Computed values

PBEsol ΔSCF on r²SCAN geometries run on ZB gallium monoarsenide, As_Ga-C_As associate, charge -1, atom: As with 1 C at 2.05 Å and 3 As at 2.64 to 2.72 Å, part of the defect (remark: such values missed their lab check; one k-point can split like atoms by about 0.3 eV; less sure, as charge may have moved towards the hole) finished: As 3d binding energy shift with respect to the pristine bulk = 0.47 eV